Simulation summary

Compound, Space group, Case, Method, Surface energy per unit area [J/m2]
Tm3S4, I4/mmm, (100) surface, r2SCAN+rVV10, 0.76